[transition-state theory on optB88-vdW//r2SCAN+rVV10 (no better than guessing on published processes)] bare TiN(100) versus amorphous SiO2 with 4.1 OH per nm², initial uptake of bis(ethylbenzene)molybdenum after the inhibitor bis(dimethylamino)dimethylsilane (100 Pa; a full layer wherever it stays), precursor at 10 Pa (remark: r2SCAN+rVV10 missed its lab check on sticking probabilities; first steps on ideal surfaces, not a film's selectivity; one patch of a glass that a learned potential made; the slab has a lower form; this approach missed its lab check on selectivity; uptake on SiO2 is rough; uptake on TiN(100) is rough): log₁₀(r(TiN(100))/r(SiO2)), T = 150 °C = 5.3, log₁₀(r(TiN(100))/r(SiO2)), T = 250 °C = 3.7, log₁₀(r(TiN(100))/r(SiO2)), T = 350 °C = 11.2